Calculated properties

We ran PBEsol+SOC on the (0001) face of Fe$_{3}$Ni (R$\bar{3}$m) (5.7 Å film) (remark: doubtful: it includes the strain energy of another functional's geometry) and found that its E$_{surf}$ is 2.80 J/m². We ran PET-MAD-S 1.6 (machine-learned potential) on the (100) surface of Ba3In2Ge2 (Immm) (11.2 Å film) and found that its E$_{surf}$ is 0.73 J/m².